Calculated properties

HSE06 on r²SCAN geometries gives an O atom (bonded to 1 In, 1 Ga and 1 Zn; to 1 Ga and 2 Zn without the defect; 3.00 Å from the defect) at an O vacancy holding one H (charge +1; as H on metal; the missing O was bonded to 1 Ga and 2 Zn; nearest metals Zn at 1.9 Å, Zn at 2.1 Å, Ga at 2.1 Å, Zn at 2.8 Å and In at 3.3 Å) in amorphous InGaZnO4 (remark: such values missed their lab check; a learned potential made the glass; includes a lasting rearrangement of the glass) a quadrupole coupling C_Q of ¹⁷O of -3.74 MHz.